1. α-cristobalite SiO₂(101) with 2.4 OSiMe3 and 2.4 OH per nm², one impact of a neutral 25 eV Ar atom, incidence along the normal, b = 0.87 Å to H at height 2.2 Å above the top and b = 1.28 Å to C at height 1.2 Å above the top, aimed 0.1 Å from the highest Si atom, slab at 0 K: r²SCAN molecular dynamics (remark: the total energy wasn't well conserved; one trajectory, not a mean) largest kinetic energy acquired by a recoiling Si atom of the target 3.72 eV, largest kinetic energy acquired by a recoiling O atom of the target 2.42 eV, largest kinetic energy acquired by a recoiling H atom of the target 1.51 eV, largest kinetic energy acquired by a recoiling C atom of the target 4.50 eV
2. fluorinated m-HfO₂(001) with 7.6 bridging F/nm², F atom (in ClF2; bonded to Cl; F-Cl 1.65 Å) of reacted ClF3 (split into ClF2 (on O) and F (on Hf)), adsorbed at an areal density of 0.95/nm²: r²SCAN ΔSCF on r²SCAN+rVV10 geometries (remark: not checked against measurements; one of several forms of this termination; the surface is metastable, as it has a lower form; other products may be lower; less sure, as electrons probably drifted into a level that the hole pulls down) ΔBE F 1s vs. gaseous ClF₃ reference averaged over 3 F atoms bonded to Cl -0.59 eV, ΔBE_final(F 1s) vs. F bonded to Cl in gas-phase ClF₃, averaged over 3 atoms of this kind -1.75 eV